Within r2SCAN, intermetallic V9Au2Al in Pmmm, No. 47 is found to have a formation energy per atom of -0.15 eV atom⁻¹. Within r2SCAN, intermetallic LaMgZn2 in P63/mmc, No. 194 is found to have a volume-normalised absorption cross-section of a small spherical particle in water over 400–700 nm of 16 μm²/μm³ and a volume-normalised absorption cross-section of a small spherical particle in water over 700–1350 nm of 3.8 μm²/μm³. CaV2O5 in Pmmn was studied in r²SCAN+U, where its hole eff. mass (a direction) equals 2.3 m_e. Within r2SCAN, intermetallic ThPdAl in P-62m, No. 189 is found to have a formation energy per atom of -0.83 eV atom⁻¹. K3Cr2Cl7 in I4/mmm was studied in r²SCAN+U+rVV10, where its charge-current spin polarization Pj equals 100 %. CaSc5Pd6 in Cmmm was studied in r2SCAN, where its B0 equals 105 GPa. PbFCl-type praseodymium oxychloride was studied in r2SCAN, where its shear modulus G equals 38.9 GPa, its elastic modulus (E) equals 101 GPa, its Poisson's ratio equals 0.30, its volumetric mass density equals 5.57 g/cm³, its bulk modulus of elasticity equals 81.4 GPa and its universal anisotropy equals 0.46. ScAsS3 in Pnma was studied in r²SCAN+rVV10, where its electron m* (∥ b) equals 0.18 m_e, its effective electron mass in the c direction equals 8.3 m_e and its electron effective mass along a equals 16 m_e. Sc2PtSe (scandium platinum selenide) in Cmcm, No. 63 was studied in r2SCAN, where its shortest Sc–Pt bond length equals 2.69 Å and its shortest Sc–Se bond length equals 2.74 Å. Within r2SCAN, EuNiGe (europium nickel germanide) in P21/c, No. 14 is found to have a number of 4s electrons per germanium atom in filled states of 1.4, an occupied Ge 4s band centre relative to EF of -8.89 eV, a number of 4p electrons per germanium atom in filled states of 3.0 and an occupied Ge 4p band centre relative to EF of -2.77 eV. TaRbSiS5 in P-1, No. 2 was studied in r²SCAN+rVV10, where its elastic modulus c44 equals 22.3 GPa, its elastic modulus c55 equals 17.3 GPa, its elastic modulus c66 equals 8.8 GPa, its elastic modulus c14 equals -3.9 GPa, its elastic modulus c15 equals 3.8 GPa and its elastic modulus c16 equals -0.3 GPa. CrPd14Ge (chromium palladium germanide) in P4/mmm, No. 123 was studied in r2SCAN, where its theoretical bandgap equals 0.00 eV.